monoclinic ZrO2 in P21/c, Mg on Zr's site next to Sr on Zr's site by r2SCAN meta-GGA -> lowest energy found relative to the nearest pair (charge -4, 4.56 Å apart) -0.06 eV
GaAs (gallium monoarsenide), pair made of a gallium vacancy and a selenium atom occupying an arsenic lattice site (VGa–SeAs) by r2SCAN meta-GGA -> lowest energy found relative to the nearest pair (charge -2, 4.7 Å apart) 0.63 eV
4H-carborundum, pair made of a magnesium atom occupying a silicon lattice site and an arsenic atom occupying a silicon lattice site (MgSi–AsSi) by r2SCAN meta-GGA -> lowest energy found relative to the nearest pair (charge -1, 4.36 Å apart) 0.17 eV